With DFT (PBEsol), we obtain for the (100) surface of TaRh8 [I4/mmm] (8.1 Å film) an average DOS within approximately ±0.2 eV of the Fermi level of 1.329 states/eV per atom.
Calculations on the (11-20) surface of ScPbIO6 [P312] (5.4 Å film) with HSEsol yield an electron affinity (EA) of 4.37 eV.